Simulation summary

Na2FePdF7 (Imma) by r2SCAN+U -> volume 13.5 Å³ per atom
rhombohedral barium yttrium phosphide Ba3Y2P4 (R32, No. 155) by DFT-r2SCAN -> volume 32.9 Å³ per atom
tetragonal manganese hafnium titanium nitride MnHfTi4N5 (P4/nmm, No. 129) by DFT-r2SCAN -> volume 10.3 Å³ per atom
orthorhombic calcium zinc sulfide Ca3Zn2S5 (Pnma, No. 62) by DFT-r2SCAN -> volume 21.9 Å³ per atom
tetragonal Fe-Co-Ni compound Fe5Co3Ni2 (P4/mmm, No. 123) by DFT-r2SCAN -> volume 11.4 Å³ per atom
ScSb3S6 (Cmc21) by r2SCAN+rVV10 -> volume 23.7 Å³ per atom
orthorhombic gold scandium telluride AuScTe3 (Pnma, No. 62) by r2SCAN+rVV10 -> volume 29.3 Å³ per atom
rhombohedral Cd2Na6O8 (R3m, No. 160) by DFT-r2SCAN -> volume 12.8 Å³ per atom
monoclinic sodium nickel oxide NaNi4O8 (C2/m, No. 12) by DFT-r2SCAN -> volume 11.8 Å³ per atom
Li3YMn2Zr2N6 (Cm) by DFT-r2SCAN -> volume 11.4 Å³ per atom
monoclinic yttrium bismuth oxide Y2BiO5 (P2_1, No. 4) by r2SCAN+rVV10 -> volume 14.4 Å³ per atom
SrScCoRuAg (Cmcm) by DFT-r2SCAN -> volume 20.6 Å³ per atom
orthorhombic lanthanum iron cobalt germanide La2Fe3CoGe4 (C222, No. 21) by DFT-PBEsol -> volume 16.6 Å³ per atom
layered LiO2Ti by DFT-r2SCAN -> volume 9.1 Å³ per atom
monoclinic manganese iron boride MnFeB (C2/c, No. 15) by DFT-r2SCAN -> volume 9.4 Å³ per atom
triclinic strontium molybdenum tin arsenide SrMo2SnAs6 (P-1, No. 2) by DFT-r2SCAN -> volume 23.2 Å³ per atom
CaMn2F6 (Immm) by r2SCAN+U -> volume 12.2 Å³ per atom
Ca2Y2MnFeZr2O12 (Cc) by DFT-r2SCAN -> volume 12.1 Å³ per atom
In2MoO6 (C2/c) by r2SCAN+rVV10 -> volume 12.3 Å³ per atom
rhombohedral Be2F4Li3O4P (R3, No. 146) by DFT-r2SCAN -> volume 10.1 Å³ per atom
orthorhombic Ti-Au compound TiAu6 (Pnma, No. 62) by DFT-r2SCAN -> volume 17.2 Å³ per atom
monoclinic scandium chromium tantalum oxide ScCrTaO7 (C2/c, No. 15) by r2SCAN+rVV10 -> volume 12.9 Å³ per atom
rhombohedral B2O6RhY (R-3, No. 148) by DFT-r2SCAN -> volume 10.4 Å³ per atom
monoclinic BeRh2S6Si (P2_1/c, No. 14), without spin polarization by r2SCAN+rVV10 -> volume 17.2 Å³ per atom